{"formula": "bare germanium (001) wafer surface, 2×1 reconstructed", "case": "reaction H2Se(g) → SeH* + H* (dissociative adsorption) at the two atoms of one dimer (bare Ge and bare Ge), 2.56 nm² cell", "xc": "rev-vdW-DF2//r²SCAN+rVV10", "remark": "not checked against measurements", "adsorption energy of the reactant before it reacts (negative values mean binding) [eV]": -0.74, "reaction energy ΔE, separated reactants → product [eV]": -1.58}
{"formula": "clean C54-TiSi2(001)", "case": "Cl atom (bonded to Ti of the surface; one of 2 alike) of reacted MoCl5 (split into Cl3Mo (on Si and Ti) and 2 × Cl (on Ti)), coverage 0.64 per nm²", "xc": "r²SCAN on r²SCAN+rVV10 geometries", "remark": "the thin slab distorts; the surface is metastable, as it has a lower form; may be in another magnetic state; other products may be lower", "atoms-in-molecules (AIM) charge on Cl in the ground state [e]": -0.61, "QTAIM charge of Cl in the presence of the core hole, including the hole's charge [e]": 0.00, "Bader electron gain ΔN of the adsorbate in response to core ionization (overestimates the transferred charge)": 0.51, "difference between the highest and lowest initial-state Cl 2p3/2 shifts of like atoms [eV]": 0.05}